Formula & Symmetry & Case & Theory & Remark & Result \\
\hline
ordered Zn0.75Hg0.25Se & Fmm2, No. 42 & atomic ordering with Amm2 symmetry & DFT-PBEsol & - & calculated electronic band gap 0.55 eV \\
NbMo & Imm2, No. 44 & - & PET-OMAD-S (machine-learned potential) & without LO-TO splitting & ω_max(Γ) 255 1/cm \\